Relaxed structures from a DFT study of interstitial Ga at the Frank partial of interstitial type in Si (Fd-3m)

They can include metastable forms and reference structures, such as a clean host or a free molecule. Learned potentials proposed many of the starting structures, and made any amorphous part.

The defect in the dipole's cell (GaSi624, charge -2, net moment 1 μB), relaxed in r2SCAN:
625
Lattice="20.0514 -20.3168 -0.0005 20.2121 20.3168 -0.0013 0 0 15.3992" pbc="T T T"
Si 25.349 -12.42 0.022
Si 18.633 -9.769 0.021
Si 14.137 -9.109 0.007
Si 20.88 -9.038 0.04
Si 14.145 -6.731 0.044
Si 28.061 3.36 0.043
Si 25.578 6.802 0.031
Si 18.81 9.016 0.036
Si 25.594 9.192 -0.002
Si 21.059 9.768 0.015
Si 14.335 12.387 0.019
Si 25.364 -10.082 0.058
Si 27.652 -9.563 0.103
Si 27.645 -7.189 0.115
Si 20.902 -6.693 0.08
Si 29.918 -6.631 0.125
Si 23.176 -6.034 0.099
Si 16.379 -5.881 0.068
Si 23.212 -3.671 0.132
Si 16.394 -3.506 0.118
Si 11.806 -2.802 0.122
Si 18.672 -2.737 0.126
Si 21.063 2.743 0.121
Si 23.342 3.525 0.107
Si 16.467 3.598 0.137
Si 23.351 5.909 0.059
Si 16.51 5.972 0.097
Si 9.781 6.541 0.132
Si 18.789 6.663 0.075
Si 12.049 7.117 0.118
Si 12.046 9.493 0.099
Si 14.327 10.042 0.057
Si 29.924 -4.256 0.152
Si 25.487 -3.001 0.154
Si 18.727 -0.367 0.189
Si 21.004 0.37 0.185
Si 14.179 2.887 0.167
Si 9.759 4.148 0.177
Si 25.475 -0.61 0.284
Si 14.185 0.471 0.281
Si 11.922 -0.295 0.428
Ga 29.294 1.383 0.433
Si 27.8 -0.467 0.453
Si 8.288 -1.336 1.472
Si 6 -1.138 1.596
Si 33.514 1.176 1.567
Si 35.753 -1.918 1.733
Si 33.624 -1.089 1.676
Si 5.939 1.122 1.653
Si 3.826 1.946 1.739
Si 37.772 1.977 1.734
Si 22.064 18.347 1.731
Si 19.71 -19.15 1.751
Si 17.544 -15.996 1.843
Si 6.389 -4.759 1.842
Si 8.509 -3.628 1.844
Si 31.26 1.618 1.785
Si 22.123 16.006 1.834
Si 19.914 19.155 1.751
Si 24.11 -16.073 1.871
Si 19.741 -15.212 1.858
Si 26.439 -13.272 1.946
Si 13.108 -13.105 1.887
Si 19.741 -12.881 1.902
Si 15.285 -12.177 1.902
Si 21.977 -12.163 1.922
Si 15.28 -9.828 1.935
Si 10.811 -9.535 1.9
Si 10.862 -7.166 1.895
Si 33.312 -4.745 1.891
Si 35.599 -4.231 1.864
Si 6.357 4.723 1.9
Si 33.368 4.906 1.878
Si 28.849 7.272 1.898
Si 22.21 9.029 1.943
Si 28.89 9.637 1.905
Si 24.436 9.895 1.923
Si 17.706 12.151 1.916
Si 24.44 12.253 1.885
Si 19.941 12.881 1.895
Si 13.248 13.243 1.943
Si 26.623 13.233 1.868
Si 19.928 15.214 1.852
Si 28.742 -10.473 2.032
Si 22 -9.83 1.962
Si 24.278 -9.217 1.988
Si 17.507 -9.001 1.953
Si 31.005 -7.549 2.038
Si 24.3 -6.858 2.022
Si 17.523 -6.643 1.992
Si 26.583 -6.254 2.048
Si 12.982 -6.007 1.976
Si 19.784 -5.885 2.009
Si 12.976 -3.578 2.039
Si 19.821 -3.521 2.049
Si 24.524 2.739 2.017
Si 19.906 3.523 2.042
Si 26.771 3.674 2.008
Si 31.242 3.903 1.979
Si 19.935 5.888 2.002
Si 26.73 6.093 1.976
Si 13.119 6.189 2.046
Si 22.198 6.664 1.981
Si 15.399 6.815 2.019
Si 8.694 7.47 2.043
Si 15.418 9.178 1.983
Si 17.692 9.813 1.958
Si 10.962 10.399 2.03
Si 26.617 -3.855 2.078
Si 22.108 -2.805 2.06
Si 15.237 -2.729 2.051
Si 22.147 -0.421 2.113
Si 17.585 0.42 2.121
Si 17.616 2.795 2.064
Si 10.798 3.144 2.136
Si 13.08 3.786 2.082
Si 28.931 -3.353 2.188
Si 15.318 -0.338 2.178
Si 24.417 0.332 2.163
Si 10.878 0.712 2.429
Si 28.868 -1 2.511
Si 8.82 -0.069 3.334
Si 30.832 0.052 3.434
Si 5.019 -1.926 3.543
Si 34.576 1.949 3.505
Si 32.508 -1.595 3.638
Si 2.861 -1.162 3.646
Si 36.739 1.178 3.639
Si 7.142 1.59 3.572
Si 20.732 -18.35 3.679
Si 36.793 -1.139 3.654
Si 2.82 1.15 3.662
Si 18.885 18.357 3.673
Si 20.819 -16.009 3.778
Si 23.038 -15.277 3.799
Si 16.47 -15.221 3.784
Si 23.07 -12.965 3.843
Si 16.427 -12.896 3.821
Si 18.64 -12.099 3.834
Si 11.951 -10.191 3.832
Si 7.581 -7.679 3.805
Si 9.713 -6.517 3.81
Si 5.182 -4.213 3.758
Si 9.735 -4.135 3.794
Si 32.242 -3.895 3.825
Si 7.445 3.87 3.821
Si 34.518 4.244 3.78
Si 29.965 6.646 3.844
Si 32.116 7.77 3.814
Si 27.743 10.281 3.831
Si 21.057 12.109 3.823
Si 23.27 12.922 3.807
Si 16.611 12.958 3.836
Si 23.224 15.244 3.765
Si 16.628 15.275 3.788
Si 18.844 16.012 3.77
Si 25.352 -12.417 3.872
Si 25.37 -10.078 3.91
Si 18.646 -9.758 3.873
Si 14.112 -9.136 3.864
Si 20.895 -9.019 3.891
Si 14.134 -6.748 3.9
Si 20.923 -6.668 3.929
Si 23.203 -5.991 3.948
Si 16.37 -5.889 3.921
Si 27.931 2.818 3.918
Si 23.355 3.516 3.943
Si 29.931 4.281 3.861
Si 23.353 5.904 3.907
Si 16.51 5.972 3.947
Si 18.79 6.663 3.924
Si 25.573 6.815 3.894
Si 18.81 9.015 3.885
Si 25.59 9.201 3.859
Si 21.058 9.767 3.864
Si 14.328 10.041 3.907
Si 14.336 12.385 3.868
Si 27.656 -9.558 3.954
Si 27.659 -7.182 3.97
Si 29.94 -6.662 4.005
Si 23.25 -3.614 3.983
Si 16.389 -3.511 3.97
Si 25.538 -2.915 4.005
Si 11.805 -2.8 3.974
Si 18.667 -2.74 3.977
Si 18.726 -0.369 4.038
Si 21.003 0.368 4.031
Si 21.068 2.742 3.966
Si 14.18 2.885 4.016
Si 16.467 3.597 3.986
Si 9.76 4.147 4.027
Si 9.782 6.54 3.982
Si 12.05 7.116 3.969
Si 12.048 9.492 3.953
Si 29.958 -4.299 4.067
Si 25.538 -0.491 4.114
Si 14.184 0.47 4.13
Si 27.815 0.239 4.236
Si 11.921 -0.294 4.278
Si 8.287 -1.334 5.323
Si 5.998 -1.136 5.445
Si 33.644 1.161 5.443
Si 31.349 1.349 5.378
Si 33.727 -1.103 5.54
Si 5.937 1.123 5.501
Si 19.707 -19.15 5.595
Si 35.83 -1.947 5.598
Si 3.824 1.947 5.588
Si 37.769 1.979 5.574
Si 22.058 18.351 5.577
Si 19.906 19.155 5.596
Si 24.111 -16.073 5.72
Si 17.558 -15.995 5.698
Si 19.752 -15.209 5.712
Si 13.07 -13.189 5.728
Si 15.254 -12.218 5.746
Si 10.863 -7.169 5.746
Si 6.388 -4.755 5.695
Si 33.329 -4.749 5.747
Si 35.619 -4.25 5.72
Si 8.508 -3.625 5.696
Si 31.176 3.665 5.713
Si 6.358 4.723 5.75
Si 33.296 4.798 5.703
Si 24.438 12.256 5.74
Si 19.94 12.881 5.743
Si 26.621 13.238 5.724
Si 19.927 15.214 5.699
Si 22.121 16.01 5.681
Si 26.441 -13.271 5.796
Si 19.749 -12.877 5.753
Si 21.984 -12.156 5.772
Si 15.266 -9.86 5.782
Si 22.008 -9.821 5.812
Si 10.801 -9.538 5.754
Si 24.285 -9.203 5.835
Si 17.496 -9.015 5.8
Si 17.518 -6.653 5.84
Si 12.977 -6.007 5.827
Si 26.748 3.587 5.85
Si 26.731 6.039 5.809
Si 22.197 6.659 5.83
Si 28.816 7.269 5.768
Si 22.209 9.026 5.792
Si 15.419 9.177 5.833
Si 28.884 9.633 5.762
Si 17.693 9.813 5.806
Si 24.432 9.899 5.779
Si 17.706 12.151 5.763
Si 13.256 13.239 5.798
Si 28.745 -10.471 5.881
Si 31.016 -7.563 5.907
Si 24.31 -6.84 5.869
Si 26.592 -6.229 5.891
Si 19.782 -5.888 5.856
Si 26.627 -3.821 5.923
Si 12.975 -3.579 5.889
Si 19.818 -3.524 5.896
Si 22.107 -2.801 5.91
Si 15.234 -2.729 5.901
Si 24.49 2.732 5.887
Si 17.617 2.794 5.912
Si 19.908 3.522 5.889
Si 13.082 3.783 5.932
Si 19.934 5.887 5.851
Si 13.121 6.183 5.895
Si 15.4 6.814 5.869
Si 8.696 7.47 5.893
Si 10.968 10.389 5.891
Si 28.908 -3.197 5.975
Si 22.139 -0.423 5.964
Si 15.316 -0.338 6.027
Si 24.407 0.334 6.009
Si 17.582 0.419 5.969
Si 10.799 3.143 5.986
Si 28.822 -0.751 6.256
Si 10.878 0.711 6.279
Si 8.818 -0.066 7.184
Si 30.839 0.072 7.221
Si 5.014 -1.92 7.392
Si 7.138 1.59 7.422
Si 34.624 1.944 7.398
Si 20.728 -18.35 7.527
Si 32.519 -1.586 7.453
Si 2.854 -1.162 7.495
Si 36.823 -1.143 7.523
Si 2.816 1.15 7.511
Si 36.779 1.172 7.5
Si 18.908 18.352 7.536
Si 20.826 -16.009 7.63
Si 23.043 -15.276 7.649
Si 16.455 -15.224 7.624
Si 5.177 -4.206 7.607
Si 9.737 -4.136 7.643
Si 34.498 4.237 7.615
Si 16.639 15.266 7.646
Si 23.22 15.251 7.613
Si 18.853 16.008 7.624
Si 23.075 -12.963 7.693
Si 16.421 -12.901 7.664
Si 25.356 -12.412 7.72
Si 18.636 -12.101 7.68
Si 11.95 -10.211 7.673
Si 18.643 -9.761 7.72
Si 14.107 -9.147 7.708
Si 20.894 -9.02 7.739
Si 7.581 -7.683 7.656
Si 14.133 -6.756 7.745
Si 9.71 -6.518 7.658
Si 32.245 -3.881 7.664
Si 7.443 3.869 7.671
Si 29.957 4.182 7.658
Si 29.98 6.575 7.66
Si 25.575 6.777 7.734
Si 32.108 7.742 7.652
Si 18.809 9.015 7.734
Si 25.593 9.177 7.699
Si 21.056 9.766 7.713
Si 27.736 10.276 7.681
Si 21.054 12.11 7.672
Si 14.342 12.383 7.721
Si 23.263 12.932 7.654
Si 16.618 12.95 7.69
Si 25.373 -10.07 7.757
Si 27.66 -9.548 7.8
Si 27.658 -7.167 7.813
Si 20.922 -6.669 7.777
Si 29.925 -6.596 7.825
Si 23.202 -5.989 7.795
Si 16.367 -5.893 7.768
Si 23.246 -3.612 7.832
Si 16.387 -3.515 7.817
Si 11.805 -2.799 7.823
Si 18.664 -2.742 7.824
Si 21.055 2.74 7.821
Si 27.901 2.812 7.802
Si 23.333 3.516 7.808
Si 16.471 3.596 7.837
Si 23.345 5.899 7.761
Si 16.511 5.971 7.797
Si 9.782 6.537 7.831
Si 18.789 6.662 7.774
Si 12.053 7.103 7.819
Si 12.054 9.473 7.801
Si 14.33 10.038 7.758
Si 29.937 -4.197 7.866
Si 25.532 -2.909 7.856
Si 18.719 -0.371 7.885
Si 20.992 0.367 7.879
Si 14.182 2.886 7.867
Si 9.759 4.145 7.877
Si 25.521 -0.485 7.967
Si 14.186 0.471 7.981
Si 11.923 -0.294 8.128
Si 27.782 0.275 8.103
Si 8.284 -1.332 9.17
Si 31.356 1.366 9.174
Si 5.995 -1.135 9.296
Si 33.644 1.152 9.303
Si 35.813 -1.946 9.446
Si 33.701 -1.113 9.392
Si 5.933 1.124 9.352
Si 3.819 1.946 9.438
Si 37.784 1.979 9.438
Si 22.067 18.35 9.436
Si 19.719 -19.15 9.453
Si 17.551 -15.995 9.54
Si 6.385 -4.75 9.541
Si 8.506 -3.622 9.542
Si 33.297 4.799 9.548
Si 22.124 16.009 9.535
Si 19.918 19.155 9.458
Si 24.111 -16.075 9.572
Si 19.747 -15.21 9.556
Si 26.439 -13.273 9.643
Si 13.069 -13.19 9.57
Si 19.747 -12.879 9.598
Si 15.253 -12.22 9.591
Si 21.983 -12.158 9.619
Si 15.264 -9.862 9.627
Si 10.802 -9.549 9.593
Si 17.494 -9.018 9.647
Si 10.865 -7.176 9.587
Si 33.323 -4.742 9.594
Si 35.617 -4.251 9.566
Si 31.18 3.665 9.559
Si 6.357 4.722 9.599
Si 28.835 7.226 9.594
Si 22.206 9.028 9.641
Si 28.894 9.603 9.592
Si 24.427 9.904 9.609
Si 17.709 12.148 9.618
Si 24.435 12.26 9.577
Si 19.942 12.88 9.596
Si 13.252 13.244 9.641
Si 26.616 13.245 9.566
Si 19.932 15.212 9.553
Si 28.743 -10.474 9.726
Si 22.005 -9.824 9.66
Si 24.282 -9.206 9.683
Si 31.011 -7.561 9.714
Si 24.305 -6.843 9.716
Si 17.515 -6.656 9.687
Si 26.587 -6.235 9.739
Si 12.978 -6.01 9.672
Si 19.777 -5.891 9.704
Si 12.977 -3.581 9.736
Si 19.813 -3.528 9.744
Si 15.235 -2.73 9.75
Si 24.484 2.727 9.744
Si 19.908 3.522 9.747
Si 26.74 3.591 9.726
Si 19.933 5.887 9.703
Si 26.729 6.038 9.665
Si 13.121 6.183 9.748
Si 22.195 6.662 9.682
Si 15.4 6.812 9.719
Si 8.695 7.468 9.739
Si 15.42 9.175 9.683
Si 17.694 9.811 9.658
Si 10.966 10.39 9.717
Si 26.621 -3.828 9.77
Si 28.9 -3.191 9.819
Si 22.098 -2.806 9.759
Si 22.121 -0.428 9.812
Si 17.586 0.419 9.822
Si 17.617 2.794 9.766
Si 10.798 3.143 9.836
Si 13.081 3.782 9.784
Si 15.319 -0.339 9.877
Si 24.38 0.327 9.86
Si 28.801 -0.738 10.108
Si 10.877 0.712 10.128
Si 8.818 -0.067 11.033
Si 30.828 0.104 11.024
Si 5.018 -1.922 11.246
Si 32.481 -1.58 11.307
Si 7.139 1.591 11.271
Si 34.615 1.946 11.255
Si 20.729 -18.351 11.386
Si 2.86 -1.161 11.352
Si 36.807 -1.144 11.372
Si 2.818 1.15 11.367
Si 36.77 1.172 11.352
Si 18.896 18.354 11.386
Si 20.816 -16.01 11.479
Si 23.036 -15.28 11.498
Si 16.459 -15.224 11.469
Si 23.067 -12.969 11.542
Si 16.423 -12.901 11.509
Si 18.636 -12.104 11.526
Si 11.952 -10.206 11.516
Si 7.582 -7.679 11.49
Si 9.712 -6.515 11.497
Si 5.18 -4.209 11.458
Si 9.735 -4.133 11.487
Si 32.232 -3.885 11.513
Si 7.444 3.87 11.521
Si 29.973 4.18 11.516
Si 34.504 4.242 11.46
Si 29.992 6.576 11.507
Si 32.116 7.748 11.496
Si 25.586 9.211 11.532
Si 27.743 10.281 11.506
Si 21.057 12.11 11.524
Si 23.269 12.923 11.505
Si 16.614 12.953 11.54
Si 23.224 15.244 11.465
Si 16.635 15.269 11.496
Si 18.85 16.009 11.473
Si 25.349 -12.422 11.568
Si 25.364 -10.084 11.604
Si 18.641 -9.763 11.567
Si 27.651 -9.565 11.646
Si 14.11 -9.144 11.554
Si 20.889 -9.026 11.587
Si 14.134 -6.754 11.592
Si 20.914 -6.676 11.625
Si 29.925 -6.66 11.64
Si 23.192 -6.003 11.644
Si 16.369 -5.892 11.616
Si 23.349 5.907 11.611
Si 16.51 5.971 11.648
Si 18.789 6.663 11.625
Si 25.564 6.829 11.561
Si 18.809 9.016 11.587
Si 12.047 9.492 11.647
Si 21.058 9.767 11.564
Si 14.328 10.039 11.604
Si 14.338 12.383 11.566
Si 27.645 -7.191 11.657
Si 29.937 -4.297 11.655
Si 23.233 -3.627 11.68
Si 16.389 -3.514 11.667
Si 25.516 -2.939 11.707
Si 11.806 -2.799 11.669
Si 18.666 -2.742 11.675
Si 18.726 -0.37 11.74
Si 21.003 0.367 11.74
Si 21.067 2.742 11.678
Si 27.91 2.805 11.664
Si 14.18 2.885 11.717
Si 23.352 3.52 11.672
Si 16.468 3.597 11.687
Si 9.76 4.147 11.726
Si 9.781 6.54 11.681
Si 12.049 7.116 11.667
Si 25.484 -0.512 11.805
Si 14.185 0.47 11.83
Si 27.721 0.232 11.95
Si 11.922 -0.294 11.976
Si 8.289 -1.335 13.021
Si 31.326 1.373 13.002
Si 6.001 -1.136 13.147
Si 33.617 1.154 13.148
Si 33.671 -1.11 13.246
Si 5.939 1.123 13.203
Si 19.706 -19.15 13.307
Si 35.79 -1.938 13.296
Si 3.826 1.947 13.29
Si 37.766 1.977 13.296
Si 22.061 18.348 13.285
Si 19.91 19.155 13.307
Si 24.109 -16.073 13.421
Si 17.54 -15.997 13.393
Si 19.737 -15.216 13.408
Si 13.085 -13.172 13.414
Si 19.736 -12.887 13.45
Si 15.265 -12.211 13.436
Si 10.808 -9.532 13.436
Si 10.861 -7.164 13.432
Si 6.389 -4.759 13.39
Si 33.32 -4.75 13.435
Si 35.611 -4.246 13.414
Si 8.509 -3.627 13.392
Si 31.201 3.69 13.432
Si 6.356 4.723 13.449
Si 33.312 4.815 13.389
Si 28.851 7.269 13.431
Si 28.89 9.634 13.429
Si 24.44 12.253 13.433
Si 19.941 12.881 13.446
Si 26.624 13.233 13.414
Si 19.928 15.214 13.404
Si 22.123 16.007 13.385
Si 26.438 -13.271 13.494
Si 21.971 -12.173 13.469
Si 15.27 -9.853 13.475
Si 21.988 -9.843 13.51
Si 24.262 -9.238 13.532
Si 17.499 -9.014 13.496
Si 17.519 -6.652 13.537
Si 12.981 -6.006 13.52
Si 26.757 3.712 13.52
Si 26.72 6.114 13.479
Si 22.197 6.665 13.531
Si 22.21 9.03 13.491
Si 15.418 9.179 13.533
Si 17.692 9.814 13.509
Si 24.435 9.896 13.467
Si 17.706 12.151 13.469
Si 13.249 13.239 13.489
Si 28.741 -10.471 13.578
Si 31.003 -7.543 13.578
Si 24.272 -6.888 13.565
Si 26.545 -6.299 13.588
Si 19.781 -5.89 13.555
Si 26.565 -3.923 13.613
Si 12.976 -3.578 13.584
Si 19.818 -3.524 13.595
Si 28.858 -3.424 13.584
Si 22.105 -2.807 13.613
Si 15.236 -2.729 13.599
Si 24.526 2.743 13.607
Si 17.615 2.794 13.614
Si 19.905 3.523 13.594
Si 13.08 3.786 13.632
Si 19.934 5.888 13.552
Si 13.119 6.188 13.596
Si 15.399 6.815 13.569
Si 8.694 7.471 13.59
Si 10.961 10.403 13.575
Si 22.15 -0.423 13.673
Si 15.317 -0.339 13.727
Si 24.425 0.327 13.731
Si 17.584 0.419 13.672
Si 10.798 3.144 13.686
Si 28.717 -1.086 13.773
Si 10.879 0.711 13.978
Si 30.668 -0.178 14.549
Si 8.821 -0.069 14.883
Si 5.02 -1.926 15.093
Si 32.439 -1.604 15.147
Si 7.142 1.59 15.122
Si 34.577 1.955 15.099
Si 20.732 -18.351 15.232
Si 2.862 -1.163 15.197
Si 36.795 -1.139 15.219
Si 2.821 1.149 15.214
Si 36.738 1.177 15.207
Si 18.887 18.357 15.236
Si 20.816 -16.01 15.328
Si 23.036 -15.279 15.349
Si 16.447 -15.224 15.324
Si 7.583 -7.686 15.347
Si 5.182 -4.213 15.306
Si 9.735 -4.137 15.341
Si 34.486 4.251 15.32
Si 32.191 7.851 15.348
Si 23.224 15.244 15.314
Si 16.627 15.276 15.347
Si 18.845 16.012 15.323
Si 23.067 -12.968 15.393
Si 16.415 -12.899 15.365
Si 18.629 -12.108 15.379
Si 11.981 -10.134 15.367
Si 9.714 -6.522 15.353
Si 32.226 -3.908 15.352
Si 7.444 3.871 15.371
Si 30.122 4.473 15.393
Si 30.077 6.781 15.355
Si 27.749 10.27 15.367
Si 21.057 12.11 15.374
Si 23.27 12.923 15.355
Si 16.611 12.958 15.39
